Calculated properties

monoclinic LiMgNaTe2 (Cm, No. 8) by PBEsol -> bulk modulus B 25 GPa
orthorhombic NbSbZr (Fmmm, No. 69) by HSE06 -> bulk modulus B 141 GPa
cubic AlCuPt (F-43m, No. 216) by PET-OMat-S (machine-learned potential) -> bulk modulus B 131 GPa
monoclinic BGa2Ti2Y2 (C2/m, No. 12) by MACE-MPA-0 (machine-learned potential) -> bulk modulus B 57 GPa